First-principles data

amorphous Ga-Zn oxide (Ga:Zn = 5:1), Ga atom (bonded to 4 O; 3.80 Å from the defect) at an O vacancy with one H 2.4 Å away (charge -1; as H on metal; the missing O was bonded to 2 Ga and 1 Zn; the metals nearest to the vacant site are Ga at 1.5 Å, Zn at 1.7 Å, Ga at 2.1 Å, Ga at 2.6 Å and Ga at 2.9 Å) / LAK on r2SCAN geometries (remark: such values missed their lab check; a learned potential made the glass; metals trap two of the electrons) / ⁷¹Ga QCC (C_Q): 8.1 MHz
amorphous In-Ga oxide (In:Ga = 1:5), Ga atom (neighbours O at 1.84, 1.85 and 1.87 Å; H at 1.58 Å; nearest metal Ga at 2.90 Å; 1.58 Å from the defect) at an O vacancy with one H 3.0 Å away (charge -1; as H on metal; the missing O was bonded to 3 Ga; the metals nearest to the vacant site are Ga at 1.4 Å, Ga at 1.7 Å, Ga at 2.2 Å, Ga at 3.5 Å and Ga at 3.5 Å) / DFT (r2SCAN) (remark: such values missed their lab check; a learned potential made the glass; metals trap two of the electrons, and in HSE06 such forms are almost never as stable as charge +1; includes a lasting rearrangement of the glass) / ⁷¹Ga QCC (C_Q): 7.9 MHz / electric-field-gradient (EFG) asymmetry η: 0.80